First-principles data

When a substitutional nitrogen impurity (N_O) in low-density (5.24 g cm⁻³) amorphous InGaZnO₄ (at an O site originally bonded to Ga at 1.87 Å, In at 2.11 Å, In at 2.15 Å) is calculated with DFT-r2SCAN (remark: a learned potential made the glass; not checked against measurements, and a related check on crystals missed; a single hole may be bound too weakly; one site in one model), the transition level below conduction band (+1/0) is 0.93 eV, the transition level below conduction band (0/-1) is 0.98 eV, the transition level above valence band (+1/0) is 0.48 eV and the transition level above valence band (0/-1) is 0.42 eV. We ran HSE06 (relaxed in HSE06) on nitrogen incorporated in place of oxygen in an amorphous In-Zn-O network (In-to-Zn ratio of 1 to 2) (at an O site originally bonded to Zn at 1.93 Å, Zn at 2.07 Å, Zn at 2.07 Å, Zn at 2.15 Å, Zn at 2.16 Å) (remark: a learned potential made the glass; not checked against measurements, and a related check on crystals missed; the RPA puts such levels lower in energy; one site in one model) and found that its transition level below conduction band (+1/-1) is 0.71 eV. We ran HSE06 (relaxed in HSE06) on substitutional N at the O site in a-InGaZnO with In:Ga:Zn = 2:2:1 (at an O site originally bonded to Ga at 1.82 Å, Ga at 1.86 Å, Zn at 1.95 Å) (remark: a learned potential made the glass; not checked against measurements, and a related check on crystals missed; the RPA puts such levels lower in energy; one site in one model) and found that its transition level below conduction band (+1/-1) is 0.57 eV. When interstitial oxygen in amorphous indium gallium zinc oxide (In:Ga:Zn = 1:2:1) (at a site where it rests at charge 0 as a peroxide ion, with O bonded to Zn at 2.08 Å, Ga at 2.17 Å, In at 2.22 Å, and O bonded to Ga at 2.12 Å, In at 2.18 Å) is calculated with DFT-HSE06 (remark: a learned potential made the glass; not checked against measurements, and a related check on crystals missed; the RPA puts such levels lower in energy; one site in one model), the transition level below conduction band (0/-2) is 1.27 eV. When F on O's site in amorphous In-Ga-Zn oxide (In:Ga:Zn = 4:2:3) (at an O site originally bonded to Zn at 1.92 Å, Zn at 1.99 Å, Zn at 2.00 Å, In at 2.17 Å) is calculated with HSE06 (relaxed in HSE06) (remark: a learned potential made the glass; not checked against measurements; one site in one model; includes a lasting rearrangement of the glass; the glass itself moved as HSE06 relaxed it), the transition level below conduction band (+1/-1) is -0.55 eV. We ran HISS on nitrogen incorporated in place of oxygen in an amorphous In-Ga-O network (In-to-Ga ratio of 1 to 1) (at an O site originally bonded to Ga at 1.83 Å, In at 2.11 Å, In at 2.16 Å) (remark: a learned potential made the glass; not checked against measurements, and a related check on crystals missed; a single hole may be bound too weakly; one site in one model) and found that its transition level below conduction band (+1/0) is 1.31 eV, its transition level below conduction band (0/-1) is 0.99 eV, its transition level above valence band (+1/0) is 2.25 eV and its transition level above valence band (0/-1) is 2.58 eV. When Pd on N's site in free-standing monolayer h-BN is calculated with dielectric-dependent range-separated hybrid r2SCAN (remark: the conduction band edge is a weakly bound state; such values missed their lab check), the transition level below conduction band (+1/0) is 4.13 eV and the transition level below conduction band (0/-1) is 1.37 eV. We ran DFT-HSE06 on interstitial molecular O₂ in amorphous indium gallium oxide (In:Ga = 2:1) (at a site beside a void where it rests at charge 0 as a triplet O2 molecule, with O bonded to no metal, and O bonded to no metal) (remark: a learned potential made the glass; not checked against measurements, and a related check on crystals missed; one site in one model) and found that its transition level below conduction band (0/-1) is 0.08 eV. When interstitial molecular O₂ in amorphous gallium zinc oxide (Ga:Zn = 1:1) (at a site beside a void where it rests at charge 0 as a triplet O2 molecule, with O bonded to no metal, and O bonded to no metal) is calculated with DFT-HSE06 (remark: a learned potential made the glass; not checked against measurements, and a related check on crystals missed; one site in one model), the transition level below conduction band (0/-2) is 0.96 eV, the transition level below conduction band (0/-1) is 1.03 eV and the transition level below conduction band (-1/-2) is 0.90 eV. We ran DFT-r2SCAN on a-In-Ga-O (In:Ga = 1:2) containing an O_i defect (at a site where it rests at charge 0 as a peroxide ion, with O bonded to Ga at 2.00 Å, In at 2.27 Å, and O bonded to Ga at 1.91 Å, Ga at 2.02 Å) (remark: a learned potential made the glass; not checked against measurements, and a related check on crystals missed; the RPA puts such levels lower in energy; one site in one model) and found that its transition level below conduction band (0/-2) is 1.09 eV. We ran HISS on substitutional F at the O site in a-InGaZnO with In:Ga:Zn = 2:1:3 (at an O site originally bonded to Zn at 1.88 Å, Zn at 1.92 Å, In at 2.04 Å) (remark: a learned potential made the glass; not checked against measurements; one site in one model) and found that its transition level below conduction band (+1/-1) is -0.48 eV. When interstitial O₂ in an amorphous In–Ga–Zn oxide with atomic ratio In:Ga:Zn = 1:3:2 (at a site beside a void where it rests at charge 0 as a triplet O2 molecule, with O bonded to no metal, and O bonded to no metal) is calculated with DFT-HSE06 (remark: a learned potential made the glass; not checked against measurements, and a related check on crystals missed; one site in one model), the transition level below conduction band (0/-2) is 0.81 eV, the transition level below conduction band (0/-1) is 1.25 eV and the transition level below conduction band (-1/-2) is 0.37 eV.